First-principles data

r2SCAN molecular dynamics gives the recoil ejection of Hf from the surface of initially bare monoclinic HfO2(-111), then modified (O replaced by 2 Cl: 3.1 per nm²) (kick along the outward normal to the Hf atom, which has 5 Hf-O and 1 Hf-Cl bonds to the surface and lies 2.63 Å below the highest atom, 1.31 nm² cell at 0 K) (remark: not checked against measurements; may be off, as the trajectory didn't conserve energy well; it probably has to squeeze past another atom; from the kinematics of one elastic head-on hit from behind, so not a sputtering threshold) a min. He ion impact energy for threshold recoil of 256 eV, a min. Ne ion impact energy for threshold recoil of 60.2 eV, a min. Ar ion impact energy for threshold recoil of 36.8 eV, a min. Kr ion impact energy for threshold recoil of 25.3 eV, a min. Xe ion impact energy for threshold recoil of 22.5 eV and a threshold electron energy for knock-on ejection of 934 keV.
r2SCAN molecular dynamics gives the recoil ejection of O from the surface of O-modified Ge(100) (0.8 O atoms/nm² added to the clean p(2×2) buckled-dimer surface) (topmost O, bonded to 2 Ge atoms of the slab, initial velocity along the outward normal, 1.28 nm² supercell, T = 0 K) (remark: this method missed its lab check on differences between elements' cohesive energies; from the kinematics of one elastic head-on hit from behind, so not a sputtering threshold) a min. He ion impact energy for threshold recoil of 10.5 eV, a min. Ne ion impact energy for threshold recoil of 6.82 eV, a min. Ar ion impact energy for threshold recoil of 8.24 eV, a min. Kr ion impact energy for threshold recoil of 12.5 eV, a min. Xe ion impact energy for threshold recoil of 17.4 eV and a threshold electron energy for knock-on ejection of 46.9 keV.
r2SCAN molecular dynamics gives the recoil ejection of H from the surface of 4H-SiC(0001), with one H on each top Si atom (kick along the outward normal to the H atom, which has 1 H-Si bond to the surface and is outermost, 0.98 nm² cell at 0 K) (remark: not checked against measurements; from the kinematics of one elastic head-on hit from behind, so not a sputtering threshold) a min. He ion impact energy for threshold recoil of 6.17 eV, a min. Ne ion impact energy for threshold recoil of 21.9 eV, a min. Ar ion impact energy for threshold recoil of 41.3 eV, a min. Kr ion impact energy for threshold recoil of 84.5 eV, a min. Xe ion impact energy for threshold recoil of 131 eV and a threshold electron energy for knock-on ejection of 1.82 keV.